Simulation summary

With r2SCAN+rVV10, we obtain for BaMoO$_{4}$ (I4$_{1}$/amd, No. 141) (remark: doubtful) a hole effective mass m$_{h}$* harmonically averaged over directions of 2.635 mₑ. Calculations on AgCd2GaS4 (I-42m) with DFT-LDA yield a hole effective mass m$_{h}$* harmonically averaged over directions of 0.322 mₑ, a polycrystalline shear modulus in the Voigt-Reuss-Hill approximation of 20.41 GPa, a Young's modulus (Voigt–Reuss–Hill average) of 55.84 GPa, an elastic stiffness c11 of 87.42 GPa, an elastic stiffness c12 of 63.69 GPa and an elastic stiffness c13 of 62.07 GPa. With DFT (PBEsol), we obtain for ScInY2N4 (C2/m) a hole effective mass m$_{h}$* harmonically averaged over directions of 0.704 mₑ, a polycrystalline shear modulus in the Voigt-Reuss-Hill approximation of 108.5 GPa, a Young's modulus (Voigt–Reuss–Hill average) of 270.9 GPa, a VRH Poisson's ratio of 0.248 and a polycrystalline longitudinal elastic wave velocity v$_{l}$ of 7.200 km/s. With DFT (r2SCAN), we obtain for Mg$_{2}$Cd$_{2}$Hg$_{2}$Te$_{5}$S (C2, No. 5) a hole effective mass m$_{h}$* harmonically averaged over directions of 0.237 mₑ, a polycrystalline shear modulus in the Voigt-Reuss-Hill approximation of 14.40 GPa, a Young's modulus (Voigt–Reuss–Hill average) of 38.74 GPa, a maximum phonon frequency at Γ (simulation cell) of 308.0 cm-1, a mixing energy relative to MgCdHgS$_{3}$ and MgCdHgTe$_{3}$ in the Imm2 structure of -3.961 meV atom⁻¹ and a VRH Poisson's ratio of 0.345.